CaB3O4(OH)3·H2O (P21/c): calculated and measured properties

Density: calculated: r2SCAN meta-GGA 2.45 g/cm³ | experiment: 2.4 g/cm³ (colemanite, printed as specific gravity); 2.42 g/cm³ (colemanite, specific gravity); 2.3 g/cm³ (colemanite)